Calculated properties

r²SCAN+rVV10 run on C17H12Cl4N2O4 (P-1) finished: mean Bader charge (C) = 0.28 e, mean Bader charge (H) = 0.24 e, mean Bader charge (O) = -1.25 e, mean Bader charge (N) = -0.86 e, mean Bader charge (Cl) = -0.24 e
DFT (r2SCAN) run on La8Co2C (C2/m) finished: mean Bader charge (La) = 0.64 e, mean Bader charge (Co) = -1.59 e, mean Bader charge (C) = -1.98 e
DFT (r2SCAN) run on Mo4 Nb1 V1 (P4/mmm) finished: mean Bader charge (Nb) = 0.59 e, mean Bader charge (V) = 0.69 e, mean Bader charge (Mo) = -0.32 e
r²SCAN+rVV10 run on Br1 O2 S1 Tl1 (Pmmn) finished: mean Bader charge (Tl) = 0.80 e, mean Bader charge (S) = 2.33 e, mean Bader charge (Br) = -0.53 e, mean Bader charge (O) = -1.30 e
DFT (r2SCAN) run on C3 Nb4 Si3 Ti2 (C2/c) finished: mean Bader charge (Ti) = 1.50 e, mean Bader charge (Nb) = 1.36 e, mean Bader charge (Si) = -0.95 e, mean Bader charge (C) = -1.87 e
DFT (r2SCAN) run on Al6 Au3 Sr2 (P-62m) finished: mean Bader charge (Sr) = 1.41 e, mean Bader charge (Au) = -2.74 e, mean Bader charge (Al) = 0.90 e
DFT (r2SCAN) run on Mg5 Pt4 Rh1 (P4/mmm) finished: mean Bader charge (Mg) = 1.62 e, mean Bader charge (Rh) = -1.56 e, mean Bader charge (Pt) = -1.63 e
DFT (r2SCAN) run on NbW2Mo (Fm-3m) finished: mean Bader charge (Nb) = 0.72 e, mean Bader charge (W) = -0.37 e, mean Bader charge (Mo) = 0.02 e
r²SCAN+rVV10 run on C12H17NO4S (P2_1) finished: mean Bader charge (C) = 0.28 e, mean Bader charge (H) = 0.17 e, mean Bader charge (O) = -1.27 e, mean Bader charge (N) = -1.15 e, mean Bader charge (S) = -0.07 e
DFT (r2SCAN) run on In6 Zr5 (Immm) finished: mean Bader charge (Zr) = 0.89 e, mean Bader charge (In) = -0.74 e
DFT (r2SCAN) run on Cu1 Ge4 Pd3 Y2 (P-4m2) finished: mean Bader charge (Y) = 1.78 e, mean Bader charge (Pd) = -0.92 e, mean Bader charge (Cu) = -0.15 e, mean Bader charge (Ge) = -0.17 e
r²SCAN+rVV10 run on La5 P1 Te4 (I4/mmm) finished: mean Bader charge (La) = 1.53 e, mean Bader charge (P) = -1.88 e, mean Bader charge (Te) = -1.44 e
r²SCAN+rVV10 run on CsAuSe2S (C2/c) finished: mean Bader charge (Cs) = 0.83 e, mean Bader charge (Au) = -0.09 e, mean Bader charge (Se) = -0.17 e, mean Bader charge (S) = -0.39 e
r²SCAN+rVV10 run on C4H4F3LiO6S (P2_1/c) finished: mean Bader charge (Li) = 0.91 e, mean Bader charge (H) = 0.09 e, mean Bader charge (C) = 1.26 e, mean Bader charge (O) = -1.30 e, mean Bader charge (S) = 3.49 e, mean Bader charge (F) = -0.67 e
DFT (r2SCAN) run on Ca1 Mg1 Pt1 (Pnma) finished: mean Bader charge (Ca) = 1.35 e, mean Bader charge (Mg) = 1.44 e, mean Bader charge (Pt) = -2.79 e
DFT (r2SCAN) run on As1 Li1 (P2_1/c) finished: mean Bader charge (Li) = 0.88 e, mean Bader charge (As) = -0.88 e